PET-OMat-S (machine-learned potential) run on cubic LaSi2 [No. 213] finished: min. optical phonon freq. at Γ (imag. as negative) = 50.45 1/cm
DFT (PBEsol) run on GaInO3 [R3c], +3% biaxial strain in the (0001) plane finished: theoretical band gap = 1.0 eV [measured: unstrained GaInO3 (β-Ga2O3 type, C2/m): band gap = 3.3 eV (approximate)]
vdW-DF-C09 run on tetragonal WO3 [P4/ncc] finished: theoretical band gap = 1.0 eV [measured: WO3 (P21/c): band gap = 2.6 eV (bulk)]
MACE-MPA-0 (machine-learned potential) run on rock-salt SnP, [001] axis strained uniaxially by -1.5% finished: cell volume per atom = 21 Å^3/atom